We ran LAK on r2SCAN geometries on In2O3 (Ia-3) with Zr on 1.56% of the In sites (4.8×10²⁰ cm⁻³) (periodic array of neutral dopants, site beside 6 O, at the undoped r2SCAN lattice, site symmetry 2, no spin-orbit coupling) (remark: not checked against measurements; another form is close in energy, and other methods may prefer it) and found that its v_doped/v_undoped (band velocity at the Fermi surface, supercell folding corrected) is 0.98, its unfolded spectral weight at the Fermi level is 99 %, its Zr-projected weight of the band at EF is 0.3 % and its host band weight on the substitution site before doping (at the Fermi surface) is 0.9 %.
We ran dielectric-dependent range-separated hybrid r2SCAN on S-site NH₃ substitutional in a freestanding trigonal-prismatic (2H) WS₂ monolayer and found that its preferred charge state when the Fermi level lies at the middle of the band gap is 0.00 e, its q_max (stable charge states) is 1 e and its q_min (stable charge states) is -1 e.
We ran RPBE ΔSCF on r2SCAN+rVV10 geometries on an O atom (bonded to Si and Ti of the surface) of reacted SO2 (split into 2 × O (on Si and Ti) and S (on Si and Ti)) on clean C54 TiSi₂(001) surface (surface concentration Γ = 0.64 nm⁻²) (remark: its lab check passed, but had no case like this; the thin slab distorts; the surface is metastable, as it has a lower form; other products may be lower) and found that its O 1s binding energy (referenced to the Fermi level, calibrated to one measured line) is 529.90 eV.
We ran PBE0-D3(BJ) on r2SCAN+rVV10 geometries on the reaction Zn-O + CH3OH → Zn-OCH3 + H-O of one molecule with one Zn-O bond in amorphous phase of Zn₂SiO₄ (one 3.34 Å bond, chosen for its low-lying saddle point, between the attacked Zn (bonded to 3 O) and the leaving O (bonded to 1 Si and 2 Zn, at 65°, 113° and 139° to the bond)) (remark: a learned potential made the glass; the molecule splits at another bond first; the attacked bond doesn't fully break) and found that its calculated Γ-point band gap of the product supercell is 4.91 eV.
When the reaction Si-O + H2S → Si-SH + H-O of one molecule with one Si-O bond in amorphous Si₄₂C₁₀O₆₄ cell representing H-free SiOC with 9 at.% C (one typical bond, r = 1.67 Å, θ(Si–O–Si) = 131°, nearest neighbors of attacked Si: 3 O and 1 C, of leaving O: 2 Si) is calculated with r2SCAN on r2SCAN+rVV10 geometries (remark: the same calculation in r2SCAN+rVV10 missed its lab check on reaction energies; the glass is a bond-switching model), the energy of reaction from the separated gas molecule and glass, negative when energetically favored is 1.58 eV.
We ran r2SCAN+rVV10 on polar orthorhombic (Pca21) HfO2 with Al on 12.5% of the cation sites and W on 6.25% of the cation sites (stress-free, one quasi-random Hf26Al4W2O64 cell) and found that its mean Bader charge on Al atoms is 2.60 e, its mean Bader charge on Hf atoms is 2.73 e, its mean Bader charge on W atoms is 3.13 e and its mean Bader charge on O atoms is -1.37 e.
We ran DFT (r2SCAN) on the fcc Cu Σ13 (320)[001] symmetric tilt grain boundary containing P (area per solute atom of 0.69 nm²) (remark: only its sign was checked against measurements) and found that its Rice-Wang strengthening energy per solute atom (positive = strengthening, negative = embrittling), solute left at its as-cleaved site is -0.57 eV and its change in work of separation per unit area (solute left in its as-cleaved position) is -0.13 J m⁻².
When interstitial O near the interface of amorphous Al2O3 on amorphous InGaZnO4 (1.5 Å into the amorphous InGaZnO4 from interface 2, bonded to 1 In + 2 O at charge +2, bonded to 1 Al + 1 Ga + 1 In + 1 Zn at charge -2) is calculated with DFT (r2SCAN) (remark: one site in one model; shallow levels aren't counted; includes a wider rearrangement of the stack; its depth differs with its charge), the stable defect charge at EF − EV = 0, with EV that of a-InGaZnO₄ is 1 e and the most stable charge state when EF lies at the CBM of a-InGaZnO₄ is -2 e.
We ran rev-vdW-DF2 on SiICH₃(ads) → CH₃(ads) + SiI(ads) on Mo/Si-terminated t-MoSi₂(110) (remark: not checked against measurements) and found that its surface reaction energy ΔE, each adsorbate in its own cell is 0.33 eV.
When the aqueous ScF₂(H₂O)-NHSc(OH)₂(H₂O) + HF + H₃O⁺ reaction (Sc–N cleavage, ScN cluster model) (extra explicit H2O: 3, etchant: 1 mol/L, preassociated, pathway: metal binds incoming ligand first) is calculated with ωB97M-V/SMD//B3LYP-D4 (remark: this method missed its lab check; the metal has fewer neighbors than in many solids, so may react far more easily than its film; the metal may hold too few waters; ωB97M-V's barriers on metals are below measured ones; forms with a further bridge, which can be much lower, were left out), the gas-phase electronic term ΔE‡_gas of the Gibbs energy of activation at 25 °C is 134.7 kJ mol⁻¹, the solvation contribution to the Gibbs free energy of activation (implicit solvent, 25 °C) is -72.4 kJ mol⁻¹, the contribution of the zero-point energy change to the free energy of activation at 25 °C is -4.7 kJ mol⁻¹, the thermal enthalpy part of the Gibbs energy barrier at 25 °C is -2.4 kJ mol⁻¹ and the contribution of the entropy of activation to ΔG‡ at 25 °C (−TΔS‡) is 3.9 kJ mol⁻¹.
When the Ga(Si)–Zr(Si) complex in α-quartz silica (net magnetization 1 μB (q = 0), 0 μB (q = -1)) is calculated with HISS (remark: the pair isn't bound at some charges; from an extrapolated curve; such barriers missed their lab check, and real ones can be far lower), the ΔEb for hole capture, q = -1 (classical, from potential energy curves along the configuration coordinate) is 0.13 eV.
We ran rev-vdW-DF2 on the transition state for diffusion of F into the Ni/Si-terminated NiSi(111) surface (axes b < a < c, the most weakly bound atom of an adsorbed layer of 5.2 F atoms/nm² (4 per cell), with the others left on the surface, between its most stable site on the surface and that up to 2.15 Å deep) (remark: a whole plane shifted sideways, so it may depend on the slab's size; the saddle leads to a state with another adatom moved) and found that its largest F-induced displacement of a host atom (all F atoms in the cell combined) is 1.23 Å and its host-lattice strain energy per cell due to all F atoms is 2.42 eV.